DFT results

orthorhombic TaIrCo2 in Amm2 was studied in MACE-MPA-0 (machine-learned potential) (remark: without LO-TO splitting), where its top zone-centre optical mode equals 240 cm-1. hexagonal NbMoC2 in P-6 was studied in PET-OMat-S (machine-learned potential), where its compression modulus equals 309 GPa. Within rSCAN, trigonal AcAuTeO6 in P312 (remark: doubtful: a missing or small moment may come from starting with too little spin, or none) is found to have a density of states within about 0.2 eV of the Fermi energy of 0.867 states/eV per atom. Within r²SCAN50, monoclinic C6Br6 in P2_1/c (under biaxial strain of +1.5% in the (100) plane) is found to have a calculated energy band gap of 6.27 eV. Within r2SCAN, tetragonal NiZn3 in I4/mmm is found to have a volume per atom of 12.6 A^3/atom. Within PBEsol, monoclinic PtCu in C2 (under biaxial strain of -2.4% in the (100) plane) (remark: doubtful: the average over energy may be far from the value at the Fermi level itself, and can even change the other way) is found to have a density of states within about 0.2 eV of the Fermi energy of 0.664 states/eV per atom. triclinic C10H22 in P-1 (pressurized to 2 GPa) was studied in CAM-B3LYP, where its calculated energy band gap equals 11.40 eV. monoclinic Hf2TiSe4Te2 in C2/m was studied in r²SCAN+D3(BJ), where its formation energy per atom equals -1.27 eV atom⁻¹. Within DD-r²SCANH, rhombohedral CsZnCdBO3Cl2 in R3 (pressurized to 1 GPa) is found to have a calculated energy band gap of 7.10 eV. Within r2SCAN, cubic CuGaC4N4 in P-43m (remark: doubtful) is found to have an orientationally averaged effective hole mass (harmonic average) of 4.878 m_e. tetragonal C4H12Cl2CoN20 in P4nc (pressurized to 16 GPa) was studied in PBEsol, where its softest optical mode frequency at q = 0 (negative if unstable) equals 70.46 cm-1. Within vdW-DF3-opt2, CsHg in P-1 is found to have a density of states within about 0.2 eV of the Fermi energy of 0.732 states/eV per atom.